{"compound": "Au5PtMnFe", "space_group": "Pmm2, no. 25", "method": "r²SCAN", "a [angstrom]": 3.708, "cell parameter along the b axis [angstrom]": 4.190, "unit cell dimension c [angstrom]": 8.476, "density ρ [g/cm3]": 16.28, "nearest-neighbor distance averaged over all atoms [angstrom]": 2.766}
{"compound": "Ni4Pt2PdFe", "space_group": "P-4m2, no. 115", "method": "GGA-PBEsol", "a [angstrom]": 3.654, "unit cell dimension c [angstrom]": 14.76, "density ρ [g/cm3]": 13.26, "nearest-neighbor distance averaged over all atoms [angstrom]": 2.557, "shortest Ni–X distance (X in the first shell) [angstrom]": 2.532, "longest Ni bond length in the first coordination shell [angstrom]": 2.676}
{"compound": "indium monoantimonide", "space_group": "Cmcm, no. 63", "method": "r²SCAN", "a [angstrom]": 6.077, "cell parameter along the b axis [angstrom]": 6.165, "unit cell dimension c [angstrom]": 18.42, "density ρ [g/cm3]": 6.829, "nearest-neighbor distance averaged over all atoms [angstrom]": 2.968, "shortest Sb–X distance (X in the first shell) [angstrom]": 2.856, "experiment": "InSb (zincblende, F-43m): density 5774 kg/m³ (300 K)"}
{"compound": "Ga4Al3P3As4", "space_group": "Imm2", "method": "r²SCAN", "a [angstrom]": 3.948, "cell parameter along the b axis [angstrom]": 3.949, "unit cell dimension c [angstrom]": 39.02, "density ρ [g/cm3]": 4.108, "nearest-neighbor distance averaged over all atoms [angstrom]": 2.408}